First-principles data

| crystal | symmetry | system | theory | remark | result | experiment |
|---|---|---|---|---|---|---|
| InNbO$_4$ | No. 63 | - | PBEsol | - | hole mass (harmonic mean over directions) 1.370 m_e | - |
| Ba$_2$Sr$_2$Pt$_2$AuZn | No. 156 | 4 + 4 superlattice | HSE06 | doubtful: differences from other cells or methods may come from unequal k-meshes, smearings or other settings | density of states within about 0.4 eV of the Fermi level 0.571 states/eV per atom | - |
| OsAl$_2$ | No. 62 | - | HSE12 | - | density of states within about 0.4 eV of the Fermi level 0.175 states/eV per atom | - |
| Hf$_2$Rh$_3$ | No. 139 | - | rSCAN | doubtful: it includes the strain energy of another functional's geometry | formation energy -0.9 eV/atom | - |
| Pt$_3$Rh$_3$Mg$_4$In$_2$ | No. 51 | 2 + 2 superlattice | HSE06 | - | volume 16 Å³/atom | - |
| TiNb2Cd | P42/mmc | - | r²SCAN+D3(BJ)-ATM | - | formation energy 0.1 eV/atom | - |
| 1T-TaSe$_2$ | No. 164 | - | r²SCAN+D3(BJ) | - | bulk modulus 43 GPa | TaSe2 (phase not stated): bulk modulus 44 GPa |
| ceria (CeO$_2$) | No. 225 | - | WC | - | computed band gap 2.0 eV | band gap 3.2 eV (bulk) |
| Cs$_2$CaMgSb$_2$ | No. 115 | - | HSE06 | - | mean electron effective mass 0.20 m_e | - |
| SrCaAg$_2$As$_2$ | No. 164 | - | HSE06 | - | mean electron effective mass 0.04 m_e | - |
| AgPtCu$_2$ | No. 10 | 3 + 3 superlattice | mBEEF | doubtful: it includes the strain energy of another functional's geometry | formation energy 0.0 eV/atom | - |
| Ti$_2$ON | No. 123 | - | rMS-RPBEl | - | density of states within about 0.4 eV of the Fermi level 0.543 states/eV per atom | - |